DFT results

With mBEEF, we obtain for the point defect Ni(Be) in wurtzite BeO in P63mc (sublattice concentration 1/36) a cell spin magnetic moment of 2 μB and a highest spin magnetic moment among all atomic sites of 1.608 μB.

Calculations on the point defect Mo(Bi) in monoclinic BaLaNiBiO6 in Cm (sublattice concentration 1/4) with LDA+U (remark: doubtful: the moment doesn't fit the electron count, so bands are partly filled on this k-mesh) yield a cell spin magnetic moment of 7.143 μB and a highest spin magnetic moment among all atomic sites of 1.713 μB.